compound; space group; system; theory; result
GaAl3As3Sb; Cm, No. 8; -; WC; volume 24.7 Å³ per atom
In4NPAs2; R3m; -1% uniaxial strain along [1-100]; DFT (LDA); theoretical E_gap 0.00 eV